{"compound": "Fr2TaSCl5", "space_group": "I4mm, tetragonal", "system": "Se replacing Cl (Se_{Cl}) (site 1 of 2), 1 in every 20 substituted", "method": "r2SCAN", "net spin magnetization integrated over the cell [μ_B]": 1, "largest local magnetic moment (spin contribution) [μ_B]": 0.516}
{"compound": "Na2MnNiO4", "space_group": "P2/m, monoclinic", "system": "neutral Mn vacancy (V_{Mn}), supercell of 32 atoms", "method": "TM", "net spin magnetization integrated over the cell [μ_B]": 13, "largest local magnetic moment (spin contribution) [μ_B]": 2.736}
{"compound": "AgInSeTe", "space_group": "R3m, rhombohedral", "method": "MACE-MPA-0 (machine-learned potential)", "bulk modulus K [GPa]": 41}
{"compound": "NiTaO4", "space_group": "I4_1md, tetragonal", "method": "PBEsol", "largest local magnetic moment (spin contribution) [μ_B]": 0.790}
{"compound": "Ga4Al4As6BiSb", "space_group": "Pm", "method": "GFN1-xTB (tight binding)", "mean atomic volume [Å³ per atom]": 25.0}
{"compound": "WTi2Si2C5", "space_group": "R3m", "system": "N substituting for C (site 3 of 5), 1 in 20", "method": "PBEsol", "mean density of states in a window of roughly ±0.4 eV centred on E_F [states/eV per atom]": 0.289}
{"compound": "PtInF6", "space_group": "P-1, triclinic", "system": "neutral F vacancy (V_{F}) (site 2 of 3), supercell of 32 atoms", "method": "r2SCAN", "remark": "doubtful: the average over energy may be far from the value at the Fermi level itself, and can even change the other way", "mean density of states in a window of roughly ±0.4 eV centred on E_F [states/eV per atom]": 0.197}
{"compound": "TiPdNi2Ge2", "space_group": "P4mm, tetragonal", "system": "Ga replacing Ge (Ga_{Ge}) (next to 4 Ni, 4 Pd and 1 Ti), 1 in every 8 substituted", "method": "PBEsol", "substitution energy [eV]": 0.10}
{"compound": "4H-CdBr2", "system": "ultrathin sheet, thickness 1 layer", "method": "HSE06+D3", "remark": "doubtful", "harmonic average of the effective mass of holes over crystal directions [m_e]": 0.980}
{"compound": "NiZnAs", "space_group": "P4/nmm, tetragonal", "method": "PBEsol", "formation energy [eV atom⁻¹]": -0.25}
{"compound": "(100) SrAu2SnS4 surface", "space_group": "I222, orthorhombic", "system": "12.9-Å-thick slab", "method": "r2SCAN", "electron affinity [eV]": 4.01}
{"compound": "(010) MgCd5Te6 surface", "space_group": "Cm, monoclinic", "system": "6.9-Å-thick slab", "method": "HSE06", "ionization energy [eV]": 5.89}
{"compound": "BaCaZn", "space_group": "P4/mmm, tetragonal", "system": "Sr replacing Ba (Sr_{Ba}), x_Sr = 12.5%", "method": "r2SCAN", "lattice constant a [Å]": 3.904, "cell parameter along the c axis [Å]": 14.23, "doped-site bond distance d_avg, averaged over the 4 nearest neighbours [Å]": 3.320, "change in average atomic volume [%]": -1.446}
{"compound": "Cu2MnSiS4", "space_group": "I-42m, tetragonal", "system": "In replacing Si (In_{Si}), 1 in every 5 substituted", "method": "r2SCAN", "net spin magnetization integrated over the cell [μ_B]": 24, "largest local magnetic moment (spin contribution) [μ_B]": 4.367}
{"compound": "Mg2NiCu", "space_group": "Fm-3m", "system": "(110) surface, 8.7 Å film", "method": "r2SCAN", "work function [eV]": 3.89}
{"compound": "Ga7AlSb8", "space_group": "R3m", "system": "neutral Sb vacancy (site 5 of 8), 48-atom cell", "method": "HSE06", "theoretical gap between the highest occupied and lowest unoccupied levels [eV]": 0.000}